DFT results

Crystal, Symmetry, System, Method, Remark, Result
alpha-Al2O3, -, "Si(Al), charge +1, atom: O with 1 Si at 1.76 Å and 3 Al at 1.90 to 2.10 Å, 1.8 Å from the defect", HSE06 ΔSCF on r²SCAN geometries, such values missed their lab check, core-level O 1s binding-energy shift (relative to the perfect crystal) 0.83 eV
t-ZrO2, -, "Rh(Zr), atoms exchanged with reservoirs of the pure elements", rev-vdW-DF2 with HSE06 band edges, not checked against measurements, formation energy with Fermi level in mid gap 9.76 eV; most stable charge with Fermi level in mid gap -1 e
gas-phase reaction WCl4 + NH3 → WCl3(NH2) + HCl, -, -, PBE0-D3(BJ), -, magnitude of the transition state's imaginary frequency 510 cm-1; N-H distance in the transition state (breaking bond) 1.624 Å; W-Cl distance in the transition state (breaking bond) 2.679 Å; Cl-H distance in the transition state (forming bond) 1.381 Å; W-N distance in the transition state (forming bond) 1.996 Å
gas-phase reaction La(OtBu)3 + H2O → La(OH)(OtBu)2 + tBuOH, -, -, ωB97M-V//PBE0-D3(BJ), not checked against measurements; the saddle lies below the separated products; the reactants first form a complex; the barrier from the reactants' complex may be much higher, "activation enthalpy at 298 K (one step, from separated reactants) -65.4 kJ/mol; Gibbs energy of activation at 298 K and 1 bar (one step, from separated reactants) -21 kJ/mol; Gibbs energy of activation at 500 K and 1 bar (one step, from separated reactants) 10 kJ/mol; Gibbs energy of activation at 700 K and 1 bar (one step, from separated reactants) 41 kJ/mol"
fcc Ir, Fm-3m, Ti on Ir's site, RPBE, the same calculation in PBEsol missed its lab check, relaxation volume 0.5 Å³; slope of the formation energy with tensile biaxial strain in the (111) plane -14 meV/%; slope of the formation energy with tensile strain under uniaxial stress along [100] -4 meV/%
"initially bare NiSi(010), in the setting Pnma, whose b is the shortest axis, after adsorbing 0.9 F per nm²", -, "reaction HF(g) → F(surface) + 1/2 H2(g), 1.13 nm² cell", RPBE//r²SCAN+rVV10, "not checked against measurements; a rebuilt layer, which a real surface needn't reach; the starting surface has a lower form", mean reaction energy (from zero up to this coverage) -1.46 eV
(011) head-to-tail 90° domain wall in ferroelectric orthorhombic HfO2 (Pca21), -, "a twin that exchanges b and c, by the operation (a,c,-b)", HSE06 on r²SCAN+rVV10 geometries, not checked against measurements, "calculated band gap (of a single domain, on the supercell's k-mesh) 6.1 eV; calculated band gap (with the walls, on the supercell's k-mesh) 5.6 eV; valence band edge relative to a single domain's 0.08 eV; conduction band edge relative to a single domain's -0.40 eV; size of the potential step across the wall 0.41 eV"
tetragonal Ti2CN, I4_1/amd, "vacancy-mediated molybdenum diffusion, ordered alloy, substitutional on the Ti site, paired with a Ti vacancy", r²SCAN, not checked against measurements; activation energies built on it missed their lab check, migration barrier (along [100]) 4.63 eV; upper bound on the migration barrier (in all three dimensions) 5.12 eV; top of the highest hop in which the guest moves (above the lowest guest-vacancy pair) 4.63 eV
Ge–H bond cleavage in the germanium cluster model GeH(GeH3)2-H by OH⁻ in aqueous solution, -, "2 additional explicit H₂O, etchant at 1 mol L⁻¹, associative reaction path", ωB97M-V/SMD//B3LYP-D4, "this method missed its lab check; the change with temperature is unreliable; rough, as its top isn't a saddle; ωB97M-V's barriers for Ge and SiGe are far above those from measured etch rates", "Gibbs energy barrier at 80 °C (largest rise from the reactants or any minimum reached first) 119.8 kJ/mol; log10 of the Eyring rate per bond in s⁻¹ (80 °C, 1 mol/L of etchant) -4.9"
clean C54-TiSi2(001) surface, -, "reaction Hf(NMe2)4 → C8H23HfN4* + H* (by C-H scission; Hf(NMe2)4 = tetrakis(dimethylamido)hafnium) at a full inhibitor layer of (dimethylamino)trimethylsilane (bound by SiMe3(NMe2) → SiC3H9* + C2H6N*; 1.3 per nm²), 1.57 nm² supercell", r²SCAN+rVV10, the slab has a lower form, reacting C-H distance at the transition state 1.72 Å; reacting H-Ti distance at the transition state 1.85 Å; reacting C-Si distance at the transition state 3.42 Å
"H_i defect in amorphous In-Zn oxide, cation ratio In:Zn = 5:1", -, site-averaged, HISS, a learned potential made the glass; not checked against measurements; in r2SCAN it would probably ionise first at some sites; a larger cell would probably lower r2SCAN's barrier at some sites, "lowest single-hop barrier (charge -1, H moves among the metals) 0.89 eV"
gas-phase dissociative electron attachment e⁻ + Hthd → thd + H⁻, -, "parent molecule: 2,2,6,6-tetramethyl-3,5-heptanedione (enol), thd: the neutral radical of the 2,2,6,6-tetramethyl-3,5-heptanedionato ligand", ωB97M-V//ωB97X-D3(BJ), not checked against measurements, thermochemical threshold energy at 0 K 3.40 eV